1. Ru(0001) with no preadsorbed species, band of the C-H stretch of CH3 bonded to C (the lower in wavenumber of 2 such; 2 modes per cell) at the reacting site after the step SiH3(NiPr2) → SiH3* + NiPr2*, 1.0 nm² cell: PBEsol (remark: the product may have lower forms) average length of the bonds undergoing the stretching vibration 1.121 Å
2. a-InGaZnO (In:Ga:Zn = 1:4:1), In atom (bonded to 4 O; 3.34 Å from the defect) at an O vacancy (charge +2; the missing O was bonded to 3 Ga; nearest metals Ga at 2.3 Å, Ga at 2.3 Å, Ga at 2.9 Å, Zn at 3.0 Å and Ga at 3.0 Å): LAK on r²SCAN geometries (remark: such values missed their lab check, which had only other elements; a learned potential made the glass; includes a lasting rearrangement of the glass) ¹¹⁵In C_Q -176 MHz
3. tetragonal (P42/nmc) ZrO$_2$:Sc,H with Sc at a cation-site fraction of 3.12% and H at an anion-site fraction of 1.56%, stress-free, one quasi-random Zr31ScO63H cell: r²SCAN+rVV10 volume per cation site 33.49 Å^3
4. bare (111)-oriented aluminum surface, N atom (bonded to O and N) of intact adsorbed N2O, coverage 0.91 per nm²: r²SCAN ΔSCF on r²SCAN+rVV10 geometries (remark: not checked against measurements; at best metastable, as a reacted form is lower) core-level N 1s binding-energy shift (relative to N bonded to N and O in gaseous N2O, after adding the adsorbate-free surface's work function) -9.82 eV, initial-state part of the N 1s shift (relative to N bonded to N and O in gaseous N2O, after adding the adsorbate-free surface's work function) -3.07 eV, final-state (screening) part of the N 1s shift (relative to N bonded to N and O in gaseous N2O, after adding the adsorbate-free surface's work function) -6.75 eV
5. bimolecular gas-phase exchange BBr(CH$_3$)$_2$ + Al(CH$_3$)$_3$ → B(CH$_3$)$_3$ + Al(CH$_3$)$_2$Br: transition-state theory with Eckart tunneling on ωB97M-V//ωB97X-D3(BJ) (remark: not checked against measurements; overstated, as the saddle lies below the reactants) log₁₀ of the second-order rate constant (cm³ molecule⁻¹ s⁻¹) in the infinite-pressure limit at 100 °C -13.2, log₁₀ of the second-order rate constant (cm³ molecule⁻¹ s⁻¹) in the infinite-pressure limit at 200 °C -13.6, log₁₀ of the second-order rate constant (cm³ molecule⁻¹ s⁻¹) in the infinite-pressure limit at 300 °C -13.8, log₁₀ of the second-order rate constant (cm³ molecule⁻¹ s⁻¹) in the infinite-pressure limit at 400 °C -13.9
6. adsorbed SiHI$_2$ on CoSi(100) (mixed Co/Si termination, Cl precoverage 8.5 nm⁻²), 1.17 nm² cell: rev-vdW-DF2 (remark: the surface itself rearranges; the layer rearranges into a higher form than its reference, and a lower one may exist) shortest interfacial Si–Co bond, adsorbate Si to surface Co 2.37 Å, largest I-Si bond length inside the adsorbate 2.52 Å, intra-adsorbate Si–H bond length 1.47 Å
7. decomposition of surface-bound O$_3$ to surface-bound O$_2$ and O on Ir(211) with 1.8 coadsorbed CH$_2$CHCH$_2$ per nm², 1.09 nm² cell: harmonic transition-state theory on rev-vdW-DF2 (remark: this method missed its lab check on clean surfaces' barriers; a stray imaginary mode, so a lower structure may lie near; an adsorbed state may be short-lived; it may split as it lands; no saddle, as the path falls straight to the products) 200 °C forward rate constant, log10(k/s⁻¹) 12.2, 300 °C forward rate constant, log10(k/s⁻¹) 12.2, 400 °C forward rate constant, log10(k/s⁻¹) 12.2
8. breaking of the Ga-N bond in a cluster model of GaN, GaF$_2$(H$_2$O)-NHGa(OH)$_2$(H$_2$O), on reaction with H$_3$PO$_4$ in the aqueous phase, 3 further explicit waters, etchant at 1 mol/L, a path on which the metal first binds the new group: r²SCAN-D4/SMD//B3LYP-D4 (remark: this method missed its lab check; the change with temperature is unreliable; the metal has fewer neighbors than in many solids, so may react far more easily than its film; the metal may hold too few waters; ωB97M-V's barriers on metals are below measured ones; forms with a further bridge, which can be much lower, were left out) lg(k/s⁻¹) per bond from Eyring theory at 80 °C and c(etchant) = 1 mol/L 3.1, lg(k/s⁻¹) per bond from Eyring theory at 160 °C and c(etchant) = 1 mol/L 4.9
9. fluorinated monoclinic HfO2(001), with 7.6 bridging F per nm², C atom (bonded to 2 H, C and Zn, and to Hf of the surface) of intact adsorbed ZnEt2, coverage 0.95 per nm²: r²SCAN+rVV10 (remark: one of several forms of this termination; the surface is metastable, as it has a lower form) length of the C–H bond 1.10 Å, interatomic distance between bonded C atoms 1.54 Å, length of the C–Zn bond 2.02 Å, length of the C-Hf bond to the substrate 2.64 Å, height relative to the topmost heavy atom of the surface before adsorption 1.5 Å
10. rutile tin dioxide (P4$_2$/mnm), O-site N adjacent to Sn-site Ga, charge -1, spin 1/2, about C2v symmetry, nucleus: Ga with 5 O at 1.98 to 2.04 Å and 1 N at 2.03 Å, part of the defect, 2.03 Å from the atom with the most spin: DD-PBE0 on HSE06 geometries (remark: the isotropic part lacks core polarization) A$_{iso}$(⁶⁹Ga) -96.7 MHz, anisotropic part (A∥ − a$_{iso}$)/2 of the ⁶⁹Ga hyperfine interaction -1.27 MHz
11. 4H-silicon carbide, Ru at an interstitial site, 4H polytype, charge +1, spin 1/2, about Cs symmetry, nucleus: Ru with 6 Si at 2.14 to 2.63 Å and 6 C at 2.19 to 2.35 Å, part of the defect and with the most spin: r²SCAN on HSE06 geometries (remark: not checked against measurements) ¹⁰¹Ru NQCC (eQV_zz/h) -90.9 MHz
12. gaseous NiF(dmamp), name: (1-dimethylamino-2-methyl-2-propoxo)fluoronickel: G0W0@ωB97X-D3(BJ)//ωB97X-D3(BJ) (remark: not checked against measurements) electron binding energy of occupied level 1, numbered downward from the highest with degenerate levels taken together 9.1 eV, electron binding energy of occupied level 2, numbered downward from the highest with degenerate levels taken together 9.5 eV, electron binding energy of occupied level 3, numbered downward from the highest with degenerate levels taken together 9.6 eV, electron binding energy of occupied level 4, numbered downward from the highest with degenerate levels taken together 9.7 eV, electron binding energy of occupied level 5, numbered downward from the highest with degenerate levels taken together 10.2 eV, electron binding energy of occupied level 6, numbered downward from the highest with degenerate levels taken together 10.4 eV
13. Mo (Im-3m), cleavage through a sheet of Pt on Mo sites in the (100) plane, 2.52 Pt per nm² or 1 per 4 primitive cells of the plane, neutral cell, cut between atomic planes 1.58 Å apart: RPBE on rescaled r²SCAN geometries (remark: the same calculation in r2SCAN missed its lab check; may be of another magnetic state) change in relaxed work of separation per Pt atom (bulk-to-surface segregation energy, negative if embrittling) -2.18 eV, relative change in relaxed work of separation with respect to the pure crystal -14.5 %
14. polar Pca2_1 HfO$_2$(001) slab between the Ti faces of two TiN(111) electrodes shorted together, 8 cation planes thick, rock-salt TiN strained to fit the film, abrupt single-domain model, polarization counted from cubic fluorite, with 1/2 O added and 1/2 H added for each outermost cation at its top interface, polarized toward the top interface, at the interface that the polarization points toward: r²SCAN+rVV10 (remark: not checked against measurements) areal density of H(film)–Ti(electrode) contacts 6.4 per nm², minimum H(film)–Ti(electrode) interatomic distance d$_{min}$ 1.79 Å, average contact length d$_{avg}$ from hydrogen in the film to titanium in the electrode 1.92 Å, areal density of O(film)–Ti(electrode) contacts 20.4 per nm², minimum O(film)–Ti(electrode) interatomic distance d$_{min}$ 1.99 Å, average contact length d$_{avg}$ from oxygen in the film to titanium in the electrode 2.11 Å
15. tetragonal Ru$_2$Al$_3$ (I4/mmm), vacancy-mediated Ag diffusion, on Ru's site, paired with a vacancy of Ru: RPBE on r²SCAN geometries (remark: the same calculation in r2SCAN missed its lab check; an upper bound) diffusion activation energy at constant vacancy concentration 2.86 eV
16. (44-83) twin boundary of TaN in its WC-type structure: PBEsol (remark: not checked against measurements; a lower structure may exist) γ$_{GB}$ 3.040 J m-2
17. aluminum-doped wurtzite ZnO (4.17% of the cation sites) with 2.08% compensating cation vacancies, stress-free, one quasi-random Zn45Al2O48 cell: r²SCAN+rVV10 (remark: not checked against measurements) v$_L$ along c at constant D 6.43 km/s
18. a-InGaZnO (In:Ga:Zn = 10:1:1), H on metal at an O vacancy holding two H (charge +2): LAK on r²SCAN geometries (remark: such values missed their lab check, which had only other elements; a learned potential made the glass; some sites include a lasting rearrangement of the glass) absolute ²H quadrupole coupling constant C_Q, averaged over 7 sites 0.056 MHz, ²H quadrupole coupling e²qQ/h (C_Q), smallest magnitude among 7 sites 0.022 MHz, largest absolute ²H quadrupole coupling constant C_Q among 7 sites 0.077 MHz, 1σ spread in the magnitude of C_Q(²H) across 7 sites 0.021 MHz
19. tetragonal (P42/nmc) ZrO$_2$:Sc,H with Sc at a cation-site fraction of 6.25% and H at an anion-site fraction of 3.12%, stress-free, one quasi-random Zr30Sc2O62H2 cell: HSE06 (remark: the same calculation in r2SCAN+rVV10 missed its lab check) mean static dielectric constant at fixed strain 47.9, lowest principal clamped static permittivity ε^S 18.9, middle principal static relative permittivity at fixed strain 60.3, highest principal static k value at fixed strain 64.5
20. decomposition of surface-bound CH$_3$CH$_2$I to surface-bound CH$_3$CHI and H on Rh(111) with 3.0 coadsorbed PF$_3$ per nm², 1.01 nm² cell: optB88-vdW//rev-vdW-DF2 (remark: the same calculation in rev-vdW-DF2 missed its lab check on clean surfaces' barriers; the barrier may be too high, as the path starts above the reactants' lowest state; only an estimate, as no saddle converged; a reactant or product has no intact minimum; further bonds break past the saddle) forward activation barrier from the adsorbed reactant 0.93 eV
21. hexagonal tantalum disilicide (P6$_2$22), Ir at an interstitial site: r2SCAN (remark: not checked against measurements) solution energy of Ir relative to bulk Ir 2.59 eV
22. reaction cyclo[CCHCHCHCH]* → cyclo[CCCHCHCH]* + H* on Al-terminated D023-ZrAl$_3$(110): RPBE//rev-vdW-DF2 (remark: not checked against measurements) reaction energy for separately adsorbed reactants and products 0.32 eV
23. aqueous cleavage of the Si-Cl bond of Si(SiH3)3-Cl (a cluster model of silicon after a halogen's etch) by water (helped by F⁻), 3 further explicit waters, etchant at 1 mol/L, direct path with no adduct: ωB97M-V/SMD//B3LYP-D4 (remark: this method missed its lab check; another of the molecules may react from a side branch more easily; rough, as its top isn't a saddle) largest free energy barrier at 25 °C measured from the reactants or any preceding minimum 36.2 kJ mol⁻¹, lg(k/s⁻¹) per bond from Eyring theory at 25 °C and c(etchant) = 1 mol/L 6.5
24. Si(100)-(2×1) surface with all dimers doubly occupied by Br (one per dimer atom), one impact of a neutral 50 eV Ar atom, incident at 30° from the normal, on a line that passes 1.79 Å from Br 2.1 Å above the top and 1.40 Å from Si at the top, slab at 0 K, at the moment of the greatest force on the projectile: RPBE on r²SCAN geometries (remark: not checked against measurements; one trajectory, not a mean) P.E. w.r.t. the resting slab and a non-interacting projectile 25.57 eV